Calculated properties

## GaN (gallium nitride), defect pair of a substitutional P impurity at the N site and F in an interstitial position, net spin 1 μB at charge 0 and 0 μB at charge -1
r2SCAN results
remark: one charge is never the lowest (negative U); such values missed their lab check
accepting-mode phonon energy ħΩ for charge state 0, along the 0/-1 configuration coordinate: 31 meV
lattice relaxation energy in charge state -1, starting from the relaxed structure of charge state 0: 0.80 eV
electron–phonon coupling strength (Huang–Rhys factor) in charge state -1, from the geometry of charge state 0: 19
accepting-mode phonon energy ħΩ for charge state -1, along the 0/-1 configuration coordinate: 38 meV
luminescence band width at 0 K for capture of an electron by the defect with charge 0: 0.49 eV

## a free-standing (110) film of 4 cation layers cut from rutile (P42/mnm) SnO2, 2×1 cell, with 2 NH3 taken up on each face per 43 Å² cell
r²SCAN+rVV10 results
remark: not checked against measurements
cation layer 1 effective coordination number (layers numbered from the surface, mean of top and bottom): 6.0
cation layer 2 effective coordination number (layers numbered from the surface, mean of top and bottom): 6.0

## bixbyite In2O3, substitutional As impurity at the O site, net spin 1 μB at charge +4 and 0 μB at charge +3
HISS results
remark: it has rearranged away from the named sites; one charge is never the lowest (negative U); such barriers missed their lab check, and real ones can be far lower
electron capture barrier from Marcus theory (initial charge state +4): 0.07 eV

## α-cristobalite SiO2(101) with a single-silanol density of 4.9 nm⁻², band of the antisymmetric N-C stretch of CH3 bonded to N (mixed with the rock of CH3 bonded to N; the lower in wavenumber of 2 such; one mode per cell) at the reacting site after the step O-H* + HfCp(NMe2)3 → O-Hf(C5H5)(NMe2)2* + HNMe2, 1.6 nm² cell
PBEsol results
remark: such values missed their lab check in r2SCAN+rVV10; the product may have lower forms
harmonic vibrational frequency: 1130 cm^-1

## (0001) surface of α-Al2O3, hydroxylated with 15.3 bridging OH per nm², reaction O-WF5* + H2O → O-WF4(OH)* + HF (co-reactant's ligand exchange; following O-H* + WF6 → O-WF5* + HF; the grafted W is bonded to one O of the surface), 1.37 nm² cell
transition-state theory on RPBE//r²SCAN+rVV10 results
remark: r2SCAN+rVV10 missed its lab check on barriers
decadic logarithm of the rate of passage over the barrier (s⁻¹ per empty site) starting from gas at 1 Torr and 100 °C: -10.6
decadic logarithm of the rate of passage over the barrier (s⁻¹ per empty site) starting from gas at 1 Torr and 200 °C: -8.2
decadic logarithm of the rate of passage over the barrier (s⁻¹ per empty site) starting from gas at 1 Torr and 300 °C: -6.6
decadic logarithm of the rate of passage over the barrier (s⁻¹ per empty site) starting from gas at 1 Torr and 400 °C: -5.5
decadic logarithm of the unimolecular rate constant (s⁻¹) for reaction of the adsorbed complex at 100 °C: -3.3
decadic logarithm of the unimolecular rate constant (s⁻¹) for reaction of the adsorbed complex at 200 °C: -0.3

## GaSb (gallium antimonide), substitutional Be impurity at the Ga site, in its lowest form at each charge
HSE06 results
remark: not checked against measurements
isotropic elastic dipole in charge state -1 with the Fermi level at the VBM (positive for lattice expansion): -5.6 eV

## surface dissociation step CH2CHCC* + * → CHCHCC* + H* on Al/Ru-terminated RuAl(110)
r²SCAN+rVV10//rev-vdW-DF2 results
remark: not checked against measurements; the slab's lower magnetic state isn't used
ΔE of reaction with adsorbates at infinite separation: -0.40 eV

## gas-phase dissociative ionization e⁻ + Ru(CO)(PMe3) → Ru(PMe3)⁺ + CO + 2 e⁻
CCSD(T)//ωB97X-D3(BJ) results
remark: not checked against measurements; a large triples correction; a ground state's spin is unsure
thermodynamic threshold energy at 0 K: 8.12 eV

## a bilayer of SnSSe (S-Sn-Se from the bottom) on GaSe in AbbA BcA stacking, sites lettered from the bottom, anions in capitals, strained to a common lattice
HSE06-D3(BJ) on r²SCAN+rVV10 geometries results
remark: not checked against measurements
electrostatic potential offset between vacuum plateaus (top minus bottom): 245.2 mV

## monoclinic Ga2O3, defect pair of a substitutional Fe impurity at the Ga site and a substitutional Mg impurity at the Ga site, in its lowest form at each charge
HSE06 results
remark: the supercell may bias an open shell's anisotropy; not checked against measurements
ΔE_form at ε_vol = -1.5% (hydrostatic), q = +1, EF at VBM: -19 meV
ΔE_form at ε_vol = +1.5% (hydrostatic), q = +1, EF at VBM: 12 meV
ΔE_form (-2% biaxial strain, (001) plane, q = +1, EF at VBM): -62 meV
ΔE_form (+2% biaxial strain, (001) plane, q = +1, EF at VBM): 104 meV
formation energy change ΔE_form at the VBM for defect charge +1 (uniaxial stress ∥ [100], -1% strain): -14 meV
formation energy change ΔE_form at the VBM for defect charge +1 (uniaxial stress ∥ [100], +1% strain): 14 meV

## surface reaction CH3CH2I_ads → C2H5_ads + I_ads on Rh(111) with 9.9 × 10¹⁴ cm⁻² of preadsorbed CO, 1.01 nm² cell
harmonic transition-state theory on r²SCAN+rVV10//rev-vdW-DF2 results
remark: the same calculation in rev-vdW-DF2 missed its lab check on clean surfaces' barriers; any barrier to entering the layer is left out; the slab's lower magnetic state isn't used
log₁₀ of the reaction probability per gas-surface collision at 300 °C, without blocking by the layer: -2.0

## scission of the boron–oxygen bond of B(OH)F-OSi(OH)3, a cluster model of borosilicate glass, by OH⁻ accompanied by N(CH3)4⁺ in water, 3 further explicit waters, etchant at 1 mol/L, its parts already together, an alternative to the lowest path found, associative path
ωB97M-V/C-PCM//B3LYP-D4 results
remark: this method missed its lab check
effective activation Gibbs energy at 25 °C (maximum rise above the lowest preceding minimum, reactants included): 87.9 kJ mol⁻¹

## anatase TiO2 [I41/amd], F on O's site next to Mg on Ti's site, charge 0, spin 1/2, about C2v symmetry, nucleus: Mg with 5 O at 2.03 to 2.17 Å and 1 F at 2.08 Å, part of the defect, 2.17 Å from the atom with the most spin
r²SCAN on HSE06 geometries results
remark: this charge is never the stable one
²⁵Mg quadrupolar coupling constant CQ: 6.80 MHz
net spin within the atom's Voronoi cell: -0.002 electrons

## an extra Be atom in amorphous W4N, relaxed from the largest voids, mean over sites
PBEsol on r²SCAN geometries results
remark: the same calculation in r2SCAN missed its lab check; a learned potential made the glass; the glass settled further at some sites; single hops understate the barrier to diffusion
minimum migration energy for one hop: 1.15 eV
solution energy at the easiest hop's saddle against bulk Be: 0.75 eV

## HCOOH* → COOH* + H* on Ru(10-15) precovered with 2.2 tmm nm⁻², 1.35 nm² cell, tmm: trimethylenemethane
harmonic transition-state theory on rev-vdW-DF2 results
remark: this method missed its lab check on clean surfaces' barriers; the layer rearranges into a lower form than its reference; an adsorbed state may be short-lived; the layer has a lower arrangement that the search missed; the barrier may be too high, as the path starts above the reactants' lowest state; counts from the reactant's rearranged layer; the top may be too high, as its layer is in a higher form than the reactant's; the search may have missed a lower arrangement of the layer
log10 of the forward rate constant in s⁻¹ at 200 °C: 7.8
log10 of the forward rate constant in s⁻¹ at 300 °C: 8.7
log10 of the forward rate constant in s⁻¹ at 400 °C: 9.4

## otherwise H-passivated (110) surface of Si, band of the Si-H stretch of SiH bonded to three Si (2 modes per cell) beside the reacting site before the step SiH3CH3(g) → SiH3* + CH3* (at two bonded surface atoms (bare Si and bare Si)), 1.3 nm² cell
PBEsol results
mean bond distance of the stretching bonds: 1.508 Å

## the reaction Si3H8* → SiH3SiH2SiH2* + H* on Ni-terminated δ-Ni2Si(100) (axes b < a < c) precovered with 13.4 Si per nm², 1.05 nm² cell
optB88-vdW//rev-vdW-DF2 results
remark: the same calculation in rev-vdW-DF2 missed its lab check on clean surfaces' barriers; the surface itself rearranges; it binds differently on the clean surface
ΔEa,app (covered − clean), with gas-phase reference states: 3.17 eV

## ZrB2 (zirconium boride) [P6/mmm], Mg impurity, rich limits set by the pure elements or spontaneous vacancies, ignoring other compounds
r2SCAN results
remark: not checked against measurements; may not be converged with the cell's size; this route is in doubt
activation energy for interstitial diffusion at equilibrium under Zr-rich conditions, referenced to the most stable site: 9.96 eV
activation energy for interstitial diffusion at equilibrium under B-rich conditions, referenced to the most stable site: 13.16 eV

## hydroxylated (0001) slab of hexagonal La2O3 bearing 10.0 OH per square nanometer of surface, reaction OH* + N2H4 → NHNH2* + H2O (surface group's replacement), 1.20 nm² cell
RPBE//r²SCAN+rVV10 results
remark: not checked against measurements
E_ads before reaction (negative = bound): -0.09 eV
energy change on going from the separated reactants to the separated products: 1.03 eV
best-site reaction energy including product desorption, from separated reactants to separated products (best of the sites found): 0.93 eV
reaction energy from separated reactants to adsorbed products, before desorption: 0.91 eV
energy needed to release the adsorbed product into the gas phase: 0.12 eV

## HfO2 [Pca21], W on Hf's site, charge -3, spin 1/2, about C1 symmetry, nucleus: Hf with 7 O at 2.04 to 2.51 Å, 2.94 Å from the atom with the most spin
DD-PBE0 on HSE06 geometries results
remark: hardly checked against measurements for such a metal; the electron may be partly the host's own; the isotropic part lacks core polarization
Hf-177 isotropic HFCC: -11.8 MHz
axial part (A∥ − A_iso)/2 of the ¹⁷⁷Hf hyperfine tensor: 0.78 MHz

## B_i at the Σ3 (112)[1-10] symmetric tilt GB of fluorite-structured CoSi2, most stable interstitial site that displaces no host atom, one solute atom per 1.04 nm²
r2SCAN results
remark: not checked against measurements; it's nearly two separate defects in one place
segregation energy from its most stable form, which pushes one Co off its site into an interstice, in bulk CoSi2 (negative if bound): 0.11 eV

## amorphous Ga-Zn oxide (Ga:Zn = 1:2), metal atom (of those within 4 Å) whose 1s level changes most at an O vacancy (charge +2)
HSE06 on r²SCAN geometries results
remark: such values missed their lab check; a learned potential made the glass; some sites include a lasting rearrangement of the glass
mean absolute ⁷¹Ga NQCC (C_Q) across 6 sites where that atom is Ga: 43.1 MHz
⁷¹Ga QCC magnitude (C_Q), min. of 6 sites where the metal is Ga: 14.0 MHz
magnitude of the strongest ⁷¹Ga NMR quadrupolar coupling C_Q among 6 such Ga sites: 69.5 MHz
site-to-site variation (1σ) in the magnitude of the ⁷¹Ga nuclear quadrupole coupling constant C_Q among 6 gallium sites: 27.3 MHz
⁷¹Ga mean absolute C_Q over 3 sites bonded to 3 O: 67.7 MHz
⁷¹Ga mean absolute C_Q over 3 sites bonded to 4 O: 18.5 MHz

## rock-salt PbSe [Fm-3m], Nb on Pb's site
r²SCAN+rVV10 results
remark: the spin is unsure
no. of unpaired electrons for defect charge +3: 0.0
no. of unpaired electrons for defect charge +2: 1
Nb local moment for q = +2 (PAW sphere): 0.82 Bohr magnetons

## interstitial aluminum within the layer of free-standing single-layer 2H-MoSe2
r²SCAN+rVV10 results
remark: its charges may be different centres
favored charge state with the Fermi energy at the gap centre: 0.00 e